DFT results

Within PET-OMAD-S (machine-learned potential), YGaH6 (space group R-3m) ((0001) in-plane biaxial strain of +1%) is found to have a strain energy Es of 0.850 meV atom⁻¹ and an average in-plane normal stress (+ tensile, − compressive) of 1.664 GPa.